Formula  Symmetry  System  experiment  Functional  Remark  Result
LaSbO4  Cmmm  -  -  LDA  without LO-TO splitting  top optical phonon 729 cm⁻¹
Cd2Hg3S3Se2  Imm2  -2.4% biaxial strain in the (001) plane  -  Stillinger-Weber (force field)  without LO-TO splitting  top optical phonon 358 cm⁻¹
Ca2HfNbSb4  P2/m  -  -  MACE-MPA-0 (machine-learned potential)  -  bulk modulus 53 GPa
TiRb2BrCl5  I4mm, no. 107  -  -  PET-OMAD-S (machine-learned potential)  -  energy of formation -1.83 eV per atom
CdSn2I6  C2/m  -  -  r2SCAN+rVV10  -  energy of formation -0.85 eV per atom
SnHf3  Pm-3m, no. 221  -  -  PBEsol  without LO-TO splitting  top optical phonon 159 cm⁻¹
FeV2  P-3m1, no. 164  at 5 GPa  -  HISS  without LO-TO splitting  top optical phonon 345 cm⁻¹
fluorite-type cobalt disilicide  -  -  CoSi2 (Fm-3m): bulk modulus 158 GPa (298 K, 660 A film on Si(100), from fitted C11 and C12, Brillouin scattering)  r2SCAN  -  bulk modulus 200 GPa
AcKPH  P4/nmm, no. 129  -  -  r2SCAN+SOC  doubtful: it includes the strain energy of another functional's geometry  energy of formation -0.82 eV per atom
Al2AuNi  R3m, no. 160  -  -  r2SCAN  -  density 8.711 g/cm³; mean distance to the nearest neighbour 2.551 Å; lattice constant a 2.865 Å; lattice constant c 24.90 Å; mean distance from the Au site to its 12 nearest neighbours 2.785 Å
WMoPt2  P4/mmm  -  -  PBEsol  -  resistivity at 300 K 23.7 μΩ cm
V2Te  P4/nmm, no. 129  -  -  r2SCAN+D3(BJ)  -  lowest optical phonon at the zone centre (negative if imaginary) 24.07 cm⁻¹
Ge5C  P21, no. 4  +4.5% uniaxial strain along [010], other dimensions held  -  PBEsol  -  lowest optical phonon at the zone centre (negative if imaginary) 43.41 cm⁻¹
ZnHg3STe3  R3m, no. 160  -  -  PBEsol  -  energy of formation -0.21 eV per atom
AgNaBeSiSe4  I-4, no. 82  -  -  PBEsol  -  volume 22.5 Å³ per atom
Ga7P5Sb2  R3m, no. 160  on the lattice of In7P5Sb2  -  r2SCAN  -  lowest optical phonon at the zone centre (negative if imaginary) 32.31 cm⁻¹
GaB2P3  P3m1, no. 156  -  -  PBEsol  -  bulk modulus 123 GPa
In3VO4Cl4  Fmm2, no. 42  -  -  r2SCAN+D3(BJ)  -  volume 18.7 Å³ per atom
Cs3CdH5  I4/mcm  -  -  r2SCAN+D4  -  static permittivity 8.0
RuSe2  P42/mnm  -  RuSe2 (Pa-3): optical gap 1.0 eV (298 K)  HSE06  -  calculated band gap 0.00 eV
LuKO2  P63/mmc, no. 194  -  -  PBEsol0  -  calculated smallest direct gap 6.010 eV
AlCd2PN4  Pmn21, no. 31  -  -  WC  -  calculated smallest direct gap 1.093 eV
WSTe  R3m, no. 160  -1.5% biaxial strain in the (0001) plane  -  r2SCAN+D3(BJ)  -  strain normal to the (0001) plane 0.876 %
CuBa2O2Cl  R-3m, no. 166  -  -  HSEsol  -  calculated band gap 3.87 eV